- Nd2Co3Ge5 (Ibam, #72): DFT (r2SCAN) mean Bader basin volume (Nd) 18.6 Å³, mean Bader basin volume (Co) 14.1 Å³, mean Bader basin volume (Ge) 17.9 Å³
- TiNbInC (P-6m2, #187): DFT (r2SCAN) plasma frequency 2.92 eV, rms Fermi velocity 3.80 ×10⁵ m/s, resistivity times mean free path 24.6 ×10⁻¹⁶ Ω m², lowest plasma frequency 2.16 eV, highest plasma frequency 3.23 eV, resistivity times mean free path along best axis 21.1 ×10⁻¹⁶ Ω m²
- Ni7Sn8 (P2/m): DFT (r2SCAN) states at the Fermi level per eV per atom of its element (Ni 3d) 0.37, states at the Fermi level per eV per atom of its element (Sn 5s) 0.046, states at the Fermi level per eV per atom of its element (Sn 5p) 0.25
- Sr2Mn(PO4)(P2O7) (P2_1/c, #14): r2SCAN+U volume 12.7 Å³/atom
- C25H20N2O8 (P1, #1): r2SCAN+rVV10 electron mass (along b) 3.4 m_e, electron mass (at 2° from a) 18 m_e
- CaMg3O4 (Pmmm, #47): DFT (r2SCAN) elastic constant (C11) 308 GPa, elastic constant (C12) 78.9 GPa, elastic constant (C13) 59.5 GPa, elastic constant (C22) 271 GPa, elastic constant (C23) 85.2 GPa, elastic constant (C33) 313 GPa
- Zr2TiPdN (P4/mmm, #123): DFT (r2SCAN) interband ε2 (0.5 eV) 33, interband ε2 (0.75 eV) 25, interband ε2 (1 eV) 23, interband ε2 (1.25 eV) 28, interband ε2 (1.5 eV) 22, interband ε2 (2 eV) 17
- Mg9ZnIn2 (P4/mmm, #123): DFT (r2SCAN) electrons per atom (filled shells, Zn 3d) 10, band centre from the Fermi level (filled shells, Zn 3d) -7.37 eV, electrons per atom (filled shells, In 5s) 1.7, band centre from the Fermi level (filled shells, In 5s) -5.61 eV, electrons per atom (filled shells, In 5p) 3.6, band centre from the Fermi level (filled shells, In 5p) -2.52 eV
- TiPd4Al3 (R-3m, #166): DFT (r2SCAN) interband ε2 (0.5 eV) 88, interband ε2 (0.75 eV) 45, interband ε2 (1 eV) 31, interband ε2 (1.25 eV) 32, interband ε2 (1.5 eV) 23, interband ε2 (2 eV) 18
- Ba8IrAgAu2 (P2/m, #10): DFT (r2SCAN) volume 47.6 Å³/atom
- Fr2MnTiS4 (Fddd, #70): r2SCAN+rVV10 shifted to the HSE06 gap refractive index at long wavelengths 2.05, electronic permittivity 4.21, refractive index at 589 nm 2.15, birefringence at long wavelengths 0.196, birefringence at 589 nm 0.239, onset of direct absorption at 1 per μm 2.82 eV
- Na2Al2Si3O10·3H2O (Cc): DFT (r2SCAN) volume 11.1 Å³/atom